LAK on r2SCAN geometries predicts that an O atom (bonded to 2 In, 1 Ga and 1 Zn; 3.29 Å from the defect) at an O vacancy holding one H (charge +1; as H on metal; the missing O was bonded to 1 In, 1 Ga and 1 Zn; nearest metals Zn at 1.9 Å, In at 2.2 Å, Zn at 2.7 Å, Ga at 2.9 Å and In at 3.2 Å) in a-InGaZnO4 at a low density of 5.24 g/cm³ (remark: such values missed their lab check; a learned potential made the glass) has a ¹⁷O quadrupolar coupling constant C_Q of -2.59 MHz.